(H3O)Br·H2O (P21/c): calculated and measured properties

Density
- calculated, r²SCAN+rVV10: 2.29 g/cm³
- measured: 2.11 g/cm³ (solid, 258 K)
- measured: 2.204 g/cm³ (single crystal, 83 K, X-ray density, X-ray diffraction)